Task: estimate the GGA-PBEsol result for Hf4Mn2Fe3Co3 (space group R-3m, No. 166) (remark: doubtful).
Answer: magnetic moment per atom 0.6 μB/atom